DFT results

## MnIn2GeO6 [R3, #146], neutral In antisite on the Mn site, 40-atom supercell, referenced to the pure elements
HSE06 hybrid DFT results
remark: doubtful: it includes the strain energy of another functional's geometry
E_f: 2.33 eV

## In5AlP4Sb2 [Pmm2, #25], neutral Sb antisite on the In site (next to 2 P and 2 Sb), cell size N_atoms = 24
DFT (PBEsol) results
total spin magnetic moment of the cell: 0.097 Bohr magnetons
largest atomic spin magnetic moment: 0.020 Bohr magnetons

## D019 Fe3Ge [P63/mmc], (10-11) surface, 9.0 Å film
DFT (PBEsol) results
magnetization M: 1.60 μB per atom

## Rh5Pt3 intermetallic [P4/mmm, #123], (110) surface plane, thickness t = 5.7 Å
HSE06 hybrid DFT results
remark: doubtful: it includes the strain energy of another functional's geometry
γ_surf: 2.34 J/m²

## Mg2Ni3As (magnesium nickel arsenide) [P63/mmc, #194], substitutional Ag on the Mg site, 1 out of 12
PET-MAD-S 1.6 (machine-learned potential) results
ΔE_sub: 0.91 eV

## SrHfZr2N4 (strontium hafnium zirconium nitride) [R3m, #160], neutral vacancy on the Hf sublattice, cell size N_atoms = 32
r2SCAN meta-GGA results
mean radial shift ⟨Δr⟩ of the defect's first neighbours (negative if inward): 0.179 Å
maximum change in position of a host atom: 0.199 Å

## Au4Cu4In [I4/m]
DFT (PBEsol) results
wavenumber of the lowest-lying optical phonon at the Brillouin zone centre (negative if imaginary): 46.76 cm⁻¹

## W6IrCo [Pm-3], In substituting for Ir, 1 in 4
DFT (PBEsol) results
density of states within about 0.4 eV of the Fermi energy: 1.005 states/eV per atom
total spin magnetic moment of the cell: 0.000 Bohr magnetons
largest atomic spin magnetic moment: 0.000 Bohr magnetons

## Mg3Ga2SnO8 [Cm], Cu substituting for Mg (site 1 of 3), 1 in 6
HISS results
calculated width of the largest electronic gap close to E_F: 4.259 eV
calculated energy of the lowest unoccupied state relative to the highest occupied state: 4.259 eV
total spin magnetic moment of the cell: 1 Bohr magnetons
largest atomic spin magnetic moment: 0.823 Bohr magnetons

## HfSn2S3Se3, neutral Sn-on-Se antisite (next to 2 Hf and 1 Sn) in a sheet, 27-atom cell
DFT (PBEsol) results
remark: doubtful
VBM depth below vacuum: 5.42 eV

## CsNaTe (cesium sodium telluride) [P4/nmm, #129], (100) surface plane, thickness t = 10.5 Å
HSE06 hybrid DFT results
calculated minimum vertical band gap: 2.590 eV

## HfTa2Ge2 [P4/mbm], (101) surface, 12.5 Å film
r²SCAN+SOC results
WF: 3.94 eV

## La2Pt4Ga3Si (lanthanum platinum gallium silicide) [P-4m2, #115], neutral Si antisite on the Ga site (4-fold site), 30-atom supercell, referenced to the pure elements
HSE06 hybrid DFT results
remark: doubtful: it includes the strain energy of another functional's geometry
E_f: -0.33 eV

## YTaN2O [Pmc21], (110) surface, 9.0 Å film
mBEEF results
EA: 2.66 eV

## Fe4Co3PtNi2 intermetallic [P4mm, #99], (110) surface plane, thickness t = 6.0 Å
r2SCAN meta-GGA results
γ_surf: 2.24 J/m²

## MgZn5Se4Te2 [P31m, #157]
r2SCAN meta-GGA results
conduction-band effective mass: 0.15 mₑ

## Zr3Pd5 intermetallic [P4/mmm, #123], substitutional Au on the Pd site (site 2 of 3), 1 out of 20
r2SCAN meta-GGA results
density of states within about 0.4 eV of the Fermi energy: 0.553 states/eV per atom

## ZrS2 [P21/m], (100) surface, 4.8 Å film
HSE06+BSE results
E_b^exc of the direct-exciton ground state: 0.773 eV

## Nb3Ru4Al intermetallic [P4/mmm, #123]
BEEF-vdW results
density of states within about 0.2 eV of the Fermi energy: 0.749 states/eV per atom

## ordered Hf0.75Zr0.25Si2 [Cm, #8]
rSCAN results
remark: doubtful: it includes the strain energy of another functional's geometry
formation energy from the elements: -0.60 eV per atom

## ordered Mg0.25Cd0.75S0.5Te0.5 [Cm, #8]
TM results
conduction-band effective mass: 0.14 mₑ

## Fe2Rh6B (iron rhodium boride) [Fm-3m, #225], (111) surface plane, thickness t = 8.9 Å
r2SCAN meta-GGA results
density of states within about 0.2 eV of the Fermi energy: 0.758 states/eV per atom
spin polarization near E_F: -1.00 %
largest atomic spin magnetic moment: 3.590 Bohr magnetons

## ZrNiZn3 [P-1]
r2SCAN meta-GGA results
density of states within about 0.4 eV of the Fermi energy: 0.522 states/eV per atom

## GeSi7C7Sn [Cm, #8], neutral vacancy on the C sublattice (site 5 of 7), 48-atom supercell, referenced to the pure elements
r2SCAN meta-GGA results
E_f: 1.61 eV